Calculated properties

Task: estimate the r2SCAN+rVV10 result for Cs₂NpCl₄F₂ (No. 12).
Answer: electron m* (∥ c) 12 m0 and electron effective mass along b 14 m0

Q: What does r2SCAN+rVV10 shifted to the HSE06 gap give for sodium hexahydroxogermanate (No. 148)?
A: The threshold energy for direct absorption of 1 per micrometer is 6.29 eV, the theoretical absorption onset relative to the band gap is 0.02 eV, the threshold energy for direct absorption of 10 per micrometer is 7.24 eV, the α_direct at λ = 589 nm is 0.00 per μm and the ideal solar cell efficiency for a 0.5 μm thick absorber with direct absorption only is 0.0 %.

Task: estimate the DFT (r2SCAN) result for Ti₂Rh₃Pt₃ (No. 47).
Answer: ⟨ε2^inter⟩ (800–2500 nm) 29

Task: estimate the r2SCAN+rVV10 result for CrVSe4 (P-6m2).
Answer: distance between the nearest chromium and selenium atoms 2.47 Å and distance between the nearest vanadium and selenium atoms 2.49 Å

Q: What does r2SCAN+U give for VSi₂O₆ (No. 61)?
A: The distance between the nearest silicon and oxygen atoms is 1.60 Å and the distance between the nearest vanadium and oxygen atoms is 1.79 Å.

Q: What does DFT (r2SCAN) give for AgAuZn₅ (No. 123)?
A: The imaginary part of the dielectric constant due to interband transitions at 3 eV is 7.2 and the imaginary part of the dielectric constant due to interband transitions at 5 eV is 2.5.

Task: estimate the DFT (r2SCAN) result for SrMgRhGe₂ (No. 119).
Answer: product of resistivity and electron mean free path along the least favourable axis 16.3 ×10⁻¹⁶ Ω m²

Q: What does DFT (r2SCAN) give for Ta₇Nb₂Pd (No. 2)?
A: The imaginary part of the dielectric constant due to interband transitions at 0.5 eV is 142, the imaginary part of the dielectric constant due to interband transitions at 0.75 eV is 83, the imaginary part of the dielectric constant due to interband transitions at 1 eV is 49, the imaginary part of the dielectric constant due to interband transitions at 1.25 eV is 35, the imaginary part of the dielectric constant due to interband transitions at 1.5 eV is 27 and the imaginary part of the dielectric constant due to interband transitions at 2 eV is 18.

Q: What does DFT (r2SCAN) give for Mg₂PdPt₅ (No. 55)?
A: The distance between the nearest magnesium and palladium atoms is 2.76 Å and the NN Pt–Pt separation is 2.77 Å.

Task: estimate the DFT (r2SCAN) result for MgCuSi (No. 129).
Answer: density of electronic states at εF 0.28 per eV per atom

Task: estimate the r2SCAN+rVV10 result for Mn₃CrS₈ (No. 166).
Answer: distance between the nearest manganese and sulfur atoms 2.33 Å and distance between the nearest chromium and sulfur atoms 2.36 Å

Q: What does DFT (r2SCAN) give for Sr4Cu3Si (Pmm2)?
A: The bulk modulus B is 32 GPa.

Task: estimate the DFT (r2SCAN) result for Ni₆AlAs (No. 123).
Answer: arsenic 4p occupation number per atom 3.7 and band center ε_4p − EF of occupied As states -5.86 eV

Task: estimate the DFT (r2SCAN) result for NbRuAs (No. 189).
Answer: ⟨V_Bader⟩(Nb) 13.9 Å3, ⟨V_Bader⟩(Ru) 16.1 Å3 and ⟨V_Bader⟩(As) 16.1 Å3

Task: estimate the hybrid DFT (HSE06) result for NiAuF₅ (No. 15).
Answer: theoretical smallest valence-to-conduction band separation at the same k-point 3.28 eV and theoretical band-gap energy (incl. SOC) 3.28 eV

Task: estimate the DFT (r2SCAN) result for HfTi₂AuN (No. 123).
Answer: ΔEf -1.12 eV/atom

Task: estimate the r2SCAN+U result for SrCa₅Mn₄Ga₂O₁₆ (No. 6).
Answer: V/N 11.7 Å3/atom

Q: What does DFT (r2SCAN) give for Zr2NiGe (P21/m)?
A: The ΔEf is -0.70 eV/atom.

Task: estimate the DFT (r2SCAN) result for La(OH)S (No. 11).
Answer: r2SCAN-calculated gap in the absence of spin-orbit effects 3.10 eV

Q: What does r2SCAN shifted to the HSE06 gap give for NaMg₄(AsO₄)₃ (No. 122)?
A: The long-wavelength limit of the optical refractive index n∞ is 1.70, the clamped-ion dielectric permittivity ε(∞) is 2.89, the n(589 nm) is 1.72, the optical birefringence (λ → ∞) is 0.036, the refractive-index anisotropy at 589 nm is 0.038 and the Abbe number is 58.

Task: estimate the DFT (r2SCAN) result for CaLa₄N₄ (No. 87).
Answer: V/N 20.3 Å3/atom

Task: estimate the r2SCAN+U result for Ba₃MnTi₂O₈ (No. 164).
Answer: elastic stiffness C11 132 GPa, elastic stiffness C12 59.1 GPa, elastic stiffness C13 47.9 GPa, elastic stiffness C33 222 GPa, elastic stiffness C44 35.6 GPa and elastic stiffness C14 4.9 GPa

Q: What does DFT (r2SCAN) give for Ti₆CrIr₅ (No. 65)?
A: The ⟨ε2^inter⟩ (800–2500 nm) is 30.

Task: estimate the DFT (r2SCAN) result for Zr₅S₂ (No. 15).
Answer: ⟨V_Bader⟩(Zr) 19.2 Å3 and ⟨V_Bader⟩(S) 20.7 Å3

Task: estimate the DFT (r2SCAN) result for ScAgZnSn (Pmmm).
Answer: scandium 3d occupation number per atom 2.1, band center ε_3d − EF of occupied Sc states -1.73 eV, silver 4d occupation number per atom 9.8, band center ε_4d − EF of occupied Ag states -5.11 eV, zinc 3d occupation number per atom 10 and band center ε_3d − EF of occupied Zn states -7.40 eV

Q: What does DFT (r2SCAN) give for NaLi₂PS₄ (No. 121)?
A: The mean Bader charge on sodium atoms is 0.88 e, the mean Bader charge on lithium atoms is 0.89 e, the mean Bader charge on phosphorus atoms is 1.59 e and the mean Bader charge on sulfur atoms is -1.06 e.

Q: What does DFT (r2SCAN) give for Ti₄Ta₂NbMo₂ (No. 2)?
A: The distance between the nearest titanium and molybdenum atoms is 2.68 Å, the distance between the nearest tantalum and molybdenum atoms is 2.69 Å and the distance between the nearest tantalum and niobium atoms is 2.80 Å.

Q: What does DFT (r2SCAN) give for TaP₃ (No. 44)?
A: The position of the reflectivity dip is 570 nm and the R at the reflectance dip is 40 %.

Q: What does DFT (r2SCAN) give for HfZr2Ru3 (P4/mmm)?
A: The Hf-5d N(EF) per eV per Hf atom is 0.16, the Zr-4d N(EF) per eV per Zr atom is 0.24 and the Ru-4d N(EF) per eV per Ru atom is 0.15.

Task: estimate the r2SCAN shifted to the HSE06 gap result for Ag₂FeGeS₄ (No. 121).
Answer: ordinary refractive index at 589 nm 2.86 and refractive index nc at 589 nm 3.05

Task: estimate the r2SCAN shifted to the HSE06 gap result for BaCu₄Te₃ (No. 63).
Answer: theoretical absorption onset relative to the band gap 0.36 eV, threshold energy for direct absorption of 10 per micrometer 2.06 eV, α_direct at λ = 589 nm 11 per μm and ideal solar cell efficiency for a 0.5 μm thick absorber with direct absorption only 10.8 %

Q: What does hybrid DFT (HSE06) give for CaSn2F11 (Ibam)?
A: The largest unsigned sphere-projected magnetic moment among fluorine sites is 0.85 Bohr magnetons.